Task: estimate the r2SCAN+U result for alpha-MnMoO4-type CrVO$_{4}$.
Answer: magnetic moment 0.00 μB/atom

Q: What does rev-vdW-DF2 give for FeSbTe (P2$_{1}$/c, #14)?
A: The magnetic moment is 0.00 μB/atom.